We ran DFT (PBEsol) on orthorhombic NbZr2CN2 (Imm2, #44) and found that its aggregate compressional wave velocity V_P is 8.192 km/s, its transverse acoustic velocity v_T in polycrystalline form is 4.786 km/s and its elastic-constant Debye temperature T_D is 697.9 K.

When rhombohedral TaW2N3 (R32, #155) is calculated with r2SCAN meta-GGA, the aggregate compressional wave velocity V_P is 6.431 km/s, the transverse acoustic velocity v_T in polycrystalline form is 3.548 km/s and the elastic-constant Debye temperature T_D is 538.7 K.